DFT results

- rock-salt ZrN (Fm-3m), (001) surface, 13.7 Å film: PBEsol γ_surf 1.6 J/m2
- lithium iron nitride (LiFeN) (P63mc), (11-20) surface, film thickness 4.4 Å: BLYP (remark: doubtful: it includes the strain energy of another functional's geometry) γ_surf 1.4 J/m2
- Si2CGe(11-20) surface (R3m), film thickness 8.8 Å: PET-MAD-S 1.6 (machine-learned potential) γ_surf 1.2 J/m2
- L12 Cu3Au(1 1 1) surface, film thickness 6.6 Å: MACE-MPA-0 (machine-learned potential) γ_surf 1.0 J/m2
- MnCo intermetallic (Pm-3m), (1 1 0) surface, film thickness 7.9 Å: optB86b-vdW (remark: doubtful: it includes the strain energy of another functional's geometry) γ_surf 2.8 J/m2
- ordered W0.6Mo0.4(0 1 0) surface (Fmmm), film thickness 4.5 Å: optB88-vdW (remark: doubtful: it includes the strain energy of another functional's geometry) γ_surf 3.1 J/m2
- magnesium zinc cadmium oxide (Mg3Zn2CdO6) (P31m), (10-10) surface, film thickness 10.0 Å: PBE+D3 (remark: doubtful: it includes the strain energy of another functional's geometry) γ_surf 1.4 J/m2
- CoNiGeSi (P21), (100) surface, 4.6 Å film: SevenNet-0 (machine-learned potential) γ_surf 0.9 J/m2
- Cr2NCl (P3m1), (11-20) surface, 4.7 Å film: PBE (remark: doubtful: it includes the strain energy of another functional's geometry) γ_surf 0.6 J/m2
- lithium bismuth niobium oxide (Li2BiNbO6) (R-3), (11-20) surface, film thickness 10.3 Å: MACE-MPA-0 (machine-learned potential) γ_surf 0.7 J/m2
- TiPtSi2 (Pmn21), (100) surface, 3.6 Å film: PET-MAD-S 1.6 (machine-learned potential) γ_surf 1.4 J/m2
- monoclinic hafnium oxide(0 0 1) surface, film thickness 10.5 Å: r2SCAN (remark: doubtful: it includes the strain energy of another functional's geometry) γ_surf 1.7 J/m2
- Ta3CN2(0 1 0) surface (Amm2), film thickness 9.0 Å: PBEsol γ_surf 3.8 J/m2
- Zr2HfCN2(1 1 0) surface (I4mm), film thickness 4.6 Å: SevenNet-l3i5 (machine-learned potential) γ_surf 1.3 J/m2
- AuGa2 intermetallic (Fm-3m), (1 1 1) surface, film thickness 3.6 Å: PBE+D3(BJ) (remark: doubtful: it includes the strain energy of another functional's geometry) γ_surf 0.9 J/m2
- titanium tantalum cobalt silicide (TiTaCo2Si2) (Pmn21), (1 0 0) surface, film thickness 3.6 Å: MACE-MPA-0 (machine-learned potential) γ_surf 2.4 J/m2